Computed values

[DFT-r2SCAN] Ga2Ru3Sc3B in P-62m, #189: real part of the dielectric constant at a wavelength of 633 nm = 2.9, absorptive part ε_2 of the complex permittivity for 633 nm light = 22
[DFT-r2SCAN] Al5Cu5Sr2 in Pmmm, #47: real part of the dielectric constant at a wavelength of 633 nm = -4.4, absorptive part ε_2 of the complex permittivity for 633 nm light = 20
[DFT-r2SCAN] Al3Cu2Zr2 in Cmcm, #63: real part of the dielectric constant at a wavelength of 633 nm = -2.3, absorptive part ε_2 of the complex permittivity for 633 nm light = 16
[DFT-r2SCAN] Pt3ScCa2Si4 in P-4m2, #115: real part of the dielectric constant at a wavelength of 633 nm = -1.7, absorptive part ε_2 of the complex permittivity for 633 nm light = 20
[DFT-r2SCAN] InZnMgCa in F-43m, #216: real part of the dielectric constant at a wavelength of 633 nm = -21, absorptive part ε_2 of the complex permittivity for 633 nm light = 17
[DFT-r2SCAN] Ga2Pd2ZrMg in P-3m1, #164: real part of the dielectric constant at a wavelength of 633 nm = -0.99, absorptive part ε_2 of the complex permittivity for 633 nm light = 14
[r²SCAN+rVV10] PtLa2Te in P63/mmc, #194: real part of the dielectric constant at a wavelength of 633 nm = 2.8, absorptive part ε_2 of the complex permittivity for 633 nm light = 8.0
[DFT-r2SCAN] ordered CaMg0.2Zn0.8 in P4/mmm, #123: real part of the dielectric constant at a wavelength of 633 nm = -6.2, absorptive part ε_2 of the complex permittivity for 633 nm light = 10